DFT results

cubic Pb3P4 (P-43m, no. 215)
functional: PBEsol+D3
remark: doubtful: this method may have relaxed the cell to another structure than the given one
E_f: 0.27 eV per atom

Li2CaPH (Cmcm)
functional: SevenNet-0 (machine-learned potential)
bulk modulus K: 48 GPa

orthorhombic CI2Se4 (Pna21, no. 33)
functional: PET-OMat-S+D3(BJ) (machine-learned potential)
remark: doubtful: it relaxed to a cell whose proportions differ from the given one's by over 8%
atomic volume: 29.3 Å^3/atom

In3B2As5 (Imm2)
functional: HSE06
atomic volume: 21.5 Å^3/atom